Calculated properties

According to DFT-r2SCAN, Na3B3O5(OH)2 in Pnma has a gap slope with pressure of 75.7 meV/GPa, a computed gap slope with log volume of -4.08 eV, a computed least direct gap slope with log volume of -4.26 eV and a hydrostatic bulk modulus of 53.9 GPa.